When CdMg3S3Se in R3m is calculated with revM06, the computed band gap is 4.71 eV.
We ran r2SCAN on BaMg6Al2 in P4/mmm and found that its computed band gap is 0.00 eV.
When GaAl4As2Sb3 in I-4m2 is calculated with HSE06, the computed band gap is 1.60 eV.
When NbRh2Hg in I4/mmm is calculated with HSE06, the computed band gap is 0.00 eV.